formula	symmetry	case	theory	remark	result
(Gd, Ta) co-doped monoclinic HfO₂ (P21/c) with 3.12% Gd and 3.12% Ta on the cation sites	-	zero stress, one Hf₃₀GdTaO₆₄ special quasirandom structure (SQS)	HSE	not checked against measurements	direction-averaged optical permittivity 4.28
TiO₂ (rutile)	-	(001) epi layer, imposed strain = 50% of the fully clamped value on SnO₂, sp. gr. I4̄	HSE06 on r²SCAN+rVV10 geometries	not checked against measurements; its symmetry isn't settled	calculated bandgap energy 3.46 eV
phosphosilicate glass with one P to eight Si (modelled as Si32P4O74)	-	reaction Si-O + HF → Si-F + H-O of one molecule with one Si-O bond, at one 1.61 Å bond picked as typical, with the attacked Si bonded to 4 O, and the leaving O to 2 Si at an angle of 162° to the bond	transition-state theory on r²SCAN+rVV10	not checked against measurements; the glass is a bond-switching model; rough, as the saddle's unstable mode wasn't resolved; a higher saddle may lie on the way; no tunnelling or back reaction	base-10 logarithm of the ZPE-inclusive rate prefactor in s⁻¹ at 25 °C 12.0; decadic logarithm of the rate coefficient in s⁻¹ for a molecule in the site neighbouring the bond at 400 °C -2.8; decadic logarithm of the rate in s⁻¹, normalised per bond, with the dissolved molecules in equilibrium with 1 bar of gas at 400 °C -4.2; base-10 logarithm of the ZPE-inclusive rate prefactor in s⁻¹ at 400 °C 11.8; decadic logarithm of the rate coefficient in s⁻¹ for a molecule in the site neighbouring the bond at 900 °C 3.4; decadic logarithm of the rate in s⁻¹, normalised per bond, with the dissolved molecules in equilibrium with 1 bar of gas at 900 °C -0.2
gaseous Ca(OH)⁺	-	singlet, cation of: hydroxocalcium	ωB97X-D3(BJ)	-	energy of zero-point vibrations 0.352 eV
decomposition of an adsorbed C6 chain to adsorbed CCCC and adsorbed C2 on the (0001) surface of ruthenium	-	chain-C6: a chain of bare carbon atoms	RPBE//rev-vdW-DF2	not checked against measurements	reaction energy with each species adsorbed separately -0.03 eV
Si(100)(2×1)-Cl, one Cl atop each dimer atom	-	etch step (*Si)SiCl3 + Cl(g) → *Si• + SiCl4(g) (Cl• breaking the last Si-Si back bond; once the site has reacted with 2 Cl2; Ge in place of one of the site's Si neighbours), A = 1.18 nm² per surface cell	r²SCAN+rVV10	this method missed its lab check on barriers; a lower path may exist; includes the strain of a crowded layer; semilocal DFT tends to lower or remove radicals' barriers; without the halogen atom's spin-orbit coupling	ETS − E_separated reactants 0.09 eV
amorphous-phase Mo₆₀Si₁₅N₂₅	-	static configuration from a melt quench	PBEsol + Kubo-Greenwood	the same calculation in r2SCAN missed its lab check on glasses; a learned potential made the glass	residual (temperature-independent) part of the resistivity 163 μΩ·cm
OH-terminated amorphous SiO₂ (4.1 OH nm⁻²)	-	reaction O-H* + RuO4 → O-RuO3(OH)* at a full inhibitor layer of butyl(dimethylamino)dimethylsilane (bound by SiMe2(nBu)(NMe2) + H* → SiC6H15* + C2H7N; 2.1 per nm²), less one molecule per cell,, slab cell with a surface area of 1.45 nm²	r²SCAN+rVV10	one patch of a glass that a learned potential made; the slab has a lower form	Bader net atomic charge of the reacting Ru at the saddle point 2.44 e
pair of neutral Cd and Ir atoms in vacuum	-	lowest electronic state found, classical scattering, repulsive part of the potential, vs. center-of-mass energy	scalar-relativistic Hartree-Fock	not checked against measurements	momentum-transport cross section for collisions at 100 eV 5.60 Å²; momentum-transport cross section for collisions at 300 eV 3.60 Å²; momentum-transport cross section for collisions at 1000 eV 2.08 Å²; momentum-transport cross section for collisions at 3000 eV 1.18 Å²
electron-impact ion-pair formation from gas-phase SiHFCl giving SiHF⁺ and Cl⁻	-	-	PBE0-D3(BJ)//ωB97X-D3(BJ)	not checked against measurements	thermochemical onset at 0 K 9.37 eV
polar orthorhombic Pca21 phase of HfO₂ in which aluminum replaces 12.5% of the cations, filling consecutive cation planes normal to c one at a time, and 3.12% of the oxygen atoms are removed for charge balance	-	zero external stress, Hf₂₈Al₄O₆₂ periodic cell, one domain, index 1 for the long axis and 3 for the polar axis, pointing along P relative to fluorite	LDA	not checked against measurements	substrate-clamped piezoelectric response d33,f along c -2.78 pm/V
the aqueous cleavage of the Si-N bond of Si(NH2)2F-NH2 (a cluster model of silicon nitride) by acid hydrolysis with H3O⁺	-	3 further explicit waters, etchant at 1 mol/L, associative path	ωB97M-V/C-PCM//B3LYP-D4	this method missed its lab check	Gibbs free energy at 25 °C of adduct intermediate Int5 referenced to the infinitely separated reactants -49.5 kJ mol⁻¹; G(TS5) − G(separated reactants) at 25 °C for the step with 3 H transfers -35.0 kJ mol⁻¹; relative free energy ΔG of the adduct intermediate Int6 at 25 °C with the separated reactants taken as zero -129.7 kJ mol⁻¹; TS6 Gibbs energy vs. free reactants (Si-N bond rupture, 25 °C) -91.1 kJ mol⁻¹; Gibbs energy ΔG of the post-reactive complex relative to the reactants at infinite separation (25 °C) -129.2 kJ mol⁻¹
substitutional N at the Cu site 1.0 Å below the Al-terminated θ-CuAl₂(001) surface	-	N shifts off the site during geometry optimization	BEEF-vdW on rescaled rev-vdW-DF2 geometries	the same calculation in rev-vdW-DF2 missed its lab check on pure metals; metastable, as a structure with a displaced host atom lies lower	formation energy of substitutional N at the Cu site relative to NH₃(g) − 3/2 H₂(g) and Cu(s) 0.20 eV
hydroxylated anatase TiO2(001), with 4.7 terminal OH per nm²	-	reaction O-H* + TiCl4 → O-TiCl3* + HCl (first ligand exchange), 1.28 nm² cell	RPBE//r²SCAN+rVV10	not checked against measurements; other bonds change too	energy of the separated products relative to the separated reactants 0.26 eV; reaction energy ΔE, separated reactants → adsorbed products (before desorption) 0.18 eV; ΔE_des of the gaseous product 0.08 eV
In₂O₃ in the amorphous state	-	In atom (bonded to 6 O at 2.10 to 2.38 Å), defect-free quenched configuration #4	r²SCAN with semicore states	such values missed their lab check, which had only other elements; a learned potential made the glass; the sign means little, as η is near 1	¹¹⁵In quadrupolar coupling constant C_Q -151 MHz
near-interface N-Al3 dangling bond for Al₂O₃ on Al₀.₂₅Ga₀.₇₅N(0001)	-	1.1 Å into the Al0.25Ga0.75N from interface 2, the N face, (000-1), of Al0.25Ga0.75N against Al2O3, total charge +1, reaction: among the atoms of N-H + H on an anion, a step that breaks N-H, Al-O and O-H and forms N-H and O-H	r²SCAN + harmonic transition-state theory	one path at one site in one model; a more direct path may be much lower; only H's modes are counted, with one too many at the saddle; no tunnelling; not checked against measurements	deuterium kinetic isotope effect (kH/kD) on the forward rate constant at 125 °C 2.7; deuterium kinetic isotope effect (kH/kD) on the forward rate constant at 400 °C 1.7; ratio of reverse rate constants for H and D, kr(H)/kr(D), at 125 °C 2.7; ratio of reverse rate constants for H and D, kr(H)/kr(D), at 400 °C 1.7
Hf₀.₅Zr₀.₅O₂:Sr (9.38 cat%) in the monoclinic P21/c phase with compensating V_O on 4.69% of sites	-	zero stress, one Zr₁₅Hf₁₄Sr₃O₆₁ special quasirandom structure (SQS)	r²SCAN	-	mean static dielectric constant at fixed strain 19.6; lowest principal clamped static permittivity ε^S 16.9; intermediate principal value of the clamped static dielectric tensor 20.0; largest principal static dielectric constant at fixed strain 22.0
amorphous indium gallium zinc oxide with an atomic ratio of In:Ga:Zn = 4:2:3	-	Zn atom (bonded to 4 O at 1.89 to 2.08 Å), defect-free quenched configuration #2	HSE06 on r²SCAN geometries	such values missed their lab check; a learned potential made the glass	⁶⁷Zn quadrupolar coupling constant C_Q -34.1 MHz
amorphous In-Ga-Zn oxide (In:Ga:Zn = 4:1:1)	-	O atom (neighbours In at 2.10 Å (which has 5 O), In at 2.12 Å (5 O), In at 2.20 Å (5 O); 5.63 Å from the defect) at an O vacancy holding one H (charge 0; as H on metal; the missing O was bonded to 2 In, 1 Ga and 1 Zn; nearest metals Zn at 2.0 Å, In at 2.3 Å, In at 2.3 Å, Ga at 2.3 Å and Ga at 3.3 Å)	LAK on r²SCAN geometries	a learned potential made the glass; it may ionize in a larger cell; this form is never the stable one in HSE06	l = 0 component of the spin population in the atom's PAW augmentation sphere 0.007 electrons; atomic p spin population (PAW sphere) 0.050 electrons
anatase-phase TiO₂ in which 1 Be and 2 Ta replace Ti atoms in a cell of 16 formula units	-	lowest in energy of the arrangements tried, cell shape and volume relaxed, space group P1	HSE06 on r²SCAN+rVV10 geometries	not checked against measurements	calculated bandgap energy 3.71 eV
clean (111) surface of copper	-	reaction [C6H13S]* + Ru(tmm)(CO)3 → [C6H13S]Ru(tmm)(CO)2* + CO (Ru(tmm)(CO)3 = tricarbonyl(trimethylenemethane)ruthenium) at a full inhibitor layer of hexanethiol (bound by HexSH → C6H13S* + ½ H2; 6.1 per nm²), slab cell with a surface area of 1.48 nm²	r²SCAN+rVV10	not checked against measurements; a structure isn't fully relaxed; from a constrained structure, not a true saddle; its electronic state is in doubt	energy of the transition state with respect to the separated reactants 9.03 eV; reaction barrier from the adsorbed state 9.34 eV
gaseous B(NH2)	-	name: amidoboron	ωB97M-V//ωB97X-D3(BJ)	-	B 2s component of the MO emptied upon vertical ionization 60 %; B 2p component of the MO emptied upon vertical ionization 27 %; proportion of the orbital vacated on vertical ionisation lying outside the occupied shells of the free atoms 4 %; r_rms of the orbital vacated on vertical ionisation 1.3 angstrom
AlCu	C2/m, monoclinic	jump of one host Al atom into a neighboring Al vacancy, monoclinic cell, β = 125°, initial site 2d (Al), final site 4i (Al, nearest-neighbor distance 2.43 Å, to Cu), separation 2.87 Å, jump vector (0.16, -0.5, -0.04) in units of the lattice vectors	r²SCAN	not checked against measurements	energy barrier Eb 0.34 eV; backward hop barrier 0.76 eV
GaAs	F-43m	interstitial Ni at the As core of the 30° Shockley partial, Burgers vector 1/6⟨112⟩, line along ⟨110⟩, glide plane (111), core structure: glide set, with its core atoms paired along the line, one defect per 16.0 Å of line	r²SCAN	this method missed its lab check in Si	defect–dislocation binding energy for q = 0, positive for attraction 0.65 eV
gaseous Ti(NCO)(OMe)3	-	-	PBE0-D3(BJ)	-	Ti-L bond length (L bound through N) 1.926 angstrom; Ti-L bond length (L bound through O) 1.771 angstrom; intrinsic atomic orbital (IAO) charge of the central Ti atom 1.49 e; net atomic charge of the central titanium atom by Bader partitioning 2.32 e
interstitial H₂ molecule in amorphous In-Ga-Zn oxide (In:Ga:Zn = 5:1:3)	-	EF at the CBM, relative to H₂ gas	HSE06 (relaxed in HSE06)	a learned potential made the glass; not checked against measurements	site-to-site standard deviation of the formation energy E_f of undissociated H₂ beside voids (charge 0) 0.16 eV
hydroxylated ZrO₂(1̄11) in the monoclinic phase, with 4.5 bridging OH/nm²	-	reaction [C4H9S]* + MoCl5 → Cl* + [C4H9S]MoCl4 at a full inhibitor layer of butanethiol (bound by BuSH + OH* → C4H9S* + H2O; 3.0 per nm²), 1.33 nm² surface unit cell, gas-phase pressure of 10 Pa	transition-state theory on optB88-vdW//r²SCAN+rVV10	not checked against measurements; in the adsorbed product the ligand only bridges to the surface; with estimated vibrations	kB T² d ln k_des/dT for the gaseous product at 400 °C 1.89 eV; base-10 logarithm of the product desorption rate constant in s⁻¹ at 400 °C 5.5
HfO₄Zr	Pc, monoclinic	O-site vacancy next to a H interstitial, polar orthorhombic phase, Hf and Zr in alternate (001) planes, charge -3, at a 3-fold site of O, C1 symmetry, local vibrational mode: the highest of 3	RPBE at r²SCAN's lattice	-	harmonic vibrational frequency (96-site supercell, single k-point) 1590 cm⁻¹
HfSiV	P4/nmm, tetragonal	at the r2SCAN equilibrium geometry	HSE	-	mean Fermi velocity vF 6.23 ×10⁵ m/s
gas-phase dissociative ionization e⁻ + ZnH(NMe2) → ZnH + NMe2⁺ + 2 e⁻	-	-	r²SCAN-D4//ωB97X-D3(BJ)	not checked against measurements; a ground state's spin is unsure; the ion is taken intact, though it has a lower isomer	thermochemical onset at 0 K 11.36 eV
Pca2₁ ZrO₂ with 6.25% Sb on cation sites, compensated by vacancies on 1.56% of O sites	-	stress-free, single Zr₃₀Sb₂O₆₃ special quasirandom structure, collective polarization reversal through the Pbcm intermediate with oxygen crossing the cation planes	r²SCAN	not checked against measurements	ferroelectric switching energy barrier 143.0 meV per formula unit; ΔE(reversed − initial), same dopant site occupancy -0.5 meV per formula unit; ½ΔP on switching, c-axis component 69.8 μC/cm2
gas-phase reaction Hf(NMe2)2(OH)2 → Hf(NMe2)(OH)2 + NMe2	-	-	a collision-limit estimate on ωB97M(2)//PBE0-D3(BJ)	not checked against measurements	log10(k∞,max/s⁻¹) at 200 °C -23.1; log10(k∞,max/s⁻¹) at 300 °C -15.9; log10(k∞,max/s⁻¹) at 400 °C -10.8